{"formula": "(001)-oriented Ga₃RhY₃ surface", "sg": "Cmcm, no. 63", "xc": "RPBE", "remark": "on the second side of (001), next to Y, at a higher saddle than the lowest, with the bond at 1.21 Å", "transition-state energy for splitting N2 in RPBE [eV]": 0.303}
{"formula": "WMo", "sg": "Cmmm", "case": "(010) surface", "xc": "RPBE", "remark": "on (010), next to Mo and W, at a higher saddle than the lowest, with the bond at 1.19 Å", "transition-state energy for splitting N2 in RPBE [eV]": -0.11}
{"formula": "(11-20)-oriented ZnCo₄Ti₃ surface", "sg": "R-3m, no. 166", "xc": "RPBE", "remark": "on (11−20), next to Ti, at a higher saddle than the lowest, with the bond at 1.15 Å", "transition-state energy for splitting N2 in RPBE [eV]": -0.021}
{"formula": "(01-18)-oriented Ti₄CN₃ surface", "sg": "R-3m, no. 166", "xc": "RPBE", "remark": "on (01−18), next to C and Ti, at a higher saddle than the lowest, with the bond at 1.57 Å", "transition-state energy for splitting N2 in RPBE [eV]": 3.082}